Computed values

Cd₄MgS₅ in R3m, rhombohedral (under biaxial strain of -2.4% in the (112̄0) plane) was studied in rev-vdW-DF2, where its calculated band gap equals 1.19 eV.
Within vdW-DF-cx, COZr₂ in P4mm, tetragonal (remark: doubtful: it includes the strain energy of another functional's geometry) is found to have a formation energy of -1.87 eV/atom.
Within MACE-MPA-0 (machine-learned potential), Nb2CrMn in Fm-3m (remark: without LO-TO splitting) is found to have a highest zone-center phonon frequency of 264 cm-1.
Within HSE06, TlIn4I2Br3 in Imm2 is found to have a calculated band gap of 1.93 eV.
MoPd in Pmma was studied in vdW-DF3-opt1, where its density of states within about 0.2 eV of the Fermi level equals 0.830 states/eV per atom and its mean Fermi velocity equals 3.710 10⁵ m/s.
Within AM05, Pt₄Ta in I4/m, tetragonal (remark: doubtful: it includes the strain energy of another functional's geometry) is found to have a formation energy of -0.56 eV/atom.
MgOF in C2/m was studied in r²SCAN, where its static dielectric constant equals 7.9.
Within r²SCAN, Na₂RaS₄Si in I4̄2m, tetragonal is found to have a hole mass (harmonic mean over directions) of 1.354 m_e.